Simulation summary

r²SCAN+rVV10 run on monoclinic K3CuAu2Bi2 (C2/m, monoclinic) finished: hole mass in the heaviest direction = 1.54 mₑ, holes' distance to the next band at their edge = 0.27 eV, electrons' least distance to the next band, among the states near their edge = 0.76 eV, holes' least distance to the next band, among the states near their edge = 0.18 eV, mean mass of the heavier carrier = 0.51 mₑ, contrast between the electrons' and the holes' directions = 7.0
r²SCAN run on tetragonal Cu2BeSiSe4 (I-4, tetragonal) finished: hole mass in the heaviest direction = 0.854 mₑ, holes' distance to the next band at their edge = 0.18 eV
r²SCAN run on orthorhombic NaTl2VO4 (Imm2, orthorhombic) finished: hole mass in the heaviest direction = 3.57 mₑ, holes' distance to the next band at their edge = 0.99 eV, electrons' least distance to the next band, among the states near their edge = 0.54 eV, holes' least distance to the next band, among the states near their edge = 0.83 eV
r²SCAN run on MgCN2 (R-3m) finished: hole mass in the heaviest direction = 1.68 mₑ, holes' distance to the next band at their edge = 0.00 eV, electrons' least distance to the next band, among the states near their edge = 3.02 eV, holes' least distance to the next band, among the states near their edge = 0.00 eV
r²SCAN+rVV10 run on monoclinic CuTe2Cl (P2_1/c, monoclinic) finished: hole mass in the heaviest direction = 3.45 mₑ, holes' distance to the next band at their edge = 0.11 eV, electrons' least distance to the next band, among the states near their edge = 0.33 eV, holes' least distance to the next band, among the states near their edge = 0.00 eV, hole mass in the lightest direction within the layers = 1.41 mₑ, ratio of the heaviest to the lightest hole mass within the layers = 1.1
r²SCAN run on monoclinic Ca2FeN2 (C2/m, monoclinic) finished: hole mass in the heaviest direction = 47.6 mₑ, holes' distance to the next band at their edge = 0.45 eV, electrons' least distance to the next band, among the states near their edge = 0.00 eV, holes' least distance to the next band, among the states near their edge = 0.29 eV
r²SCAN+rVV10 run on monoclinic Sn5S2Br6 (C2/m, monoclinic) finished: hole mass in the heaviest direction = 9.55 mₑ, holes' distance to the next band at their edge = 0.18 eV, electrons' least distance to the next band, among the states near their edge = 0.61 eV, holes' least distance to the next band, among the states near their edge = 0.08 eV, mean mass of the heavier carrier = 1.21 mₑ
r²SCAN+rVV10 run on tetragonal PbAlI5 (I-4, tetragonal) finished: hole mass in the heaviest direction = 6.33 mₑ, holes' distance to the next band at their edge = 0.44 eV, electrons' least distance to the next band, among the states near their edge = 0.22 eV, holes' least distance to the next band, among the states near their edge = 0.36 eV, limited density-of-states mass of the electrons = 1.59 mₑ
PBE run on hexagonal CuAsTe2 (P6_3mc, hexagonal) finished: hole mass in the heaviest direction = 0.85 mₑ, density-of-states mass of the holes = 2.29 mₑ, holes' distance to the next band at their edge = 0.34 eV, holes' least distance to the next band, among the states near their edge = 0.00 eV, complexity factor of the electrons = 7.8
a calculation of effective masses (r²SCAN on HSE06's structure, without spin-orbit coupling) run on K2ZnSbCl (P63/mmc) (remark: or more) finished: hole mass in the heaviest direction = 50 mₑ
r²SCAN run on NiAs-type manganese(II) selenide finished: hole mass in the heaviest direction = 0.66 mₑ, holes' distance to the next band at their edge = 0.00 eV, electrons' least distance to the next band, among the states near their edge = 1.04 eV, holes' least distance to the next band, among the states near their edge = 0.00 eV
r²SCAN+rVV10 run on CaGeTe2 (Fd-3m) finished: hole mass in the heaviest direction = 0.82 mₑ, holes' distance to the next band at their edge = 0.43 eV, electrons' least distance to the next band, among the states near their edge = 0.09 eV, holes' least distance to the next band, among the states near their edge = 0.26 eV, greatest mass of either carrier in any direction = 0.82 mₑ
r²SCAN+rVV10 run on trigonal thallium(I) selenite (Tl2SeO3) (P-3, trigonal) finished: hole mass in the heaviest direction = 1.67 mₑ, holes' distance to the next band at their edge = 0.62 eV, electrons' least distance to the next band, among the states near their edge = 0.37 eV, holes' least distance to the next band, among the states near their edge = 0.52 eV, mean mass of the heavier carrier = 0.79 mₑ, ratio of the heavier carrier's mean mass to the lighter one's = 1.10
r²SCAN+rVV10 run on wurtz-stannite Li2CdSnS4 finished: hole mass in the heaviest direction = 2.15 mₑ, holes' distance to the next band at their edge = 0.04 eV, electrons' least distance to the next band, among the states near their edge = 0.52 eV, holes' least distance to the next band, among the states near their edge = 0.00 eV
r²SCAN+rVV10 run on orthorhombic CsLaCdTe3 (Cmcm, orthorhombic) finished: hole mass in the heaviest direction = 3.08 mₑ, holes' distance to the next band at their edge = 0.14 eV, electrons' least distance to the next band, among the states near their edge = 0.15 eV, holes' least distance to the next band, among the states near their edge = 0.00 eV
r²SCAN+rVV10 run on rhombohedral B4SeS3 (R-3m, rhombohedral) finished: hole mass in the heaviest direction = 1.61 mₑ, holes' distance to the next band at their edge = 1.50 eV, electrons' least distance to the next band, among the states near their edge = 0.11 eV, holes' least distance to the next band, among the states near their edge = 1.40 eV, limited density-of-states mass of the electrons = 2.20 mₑ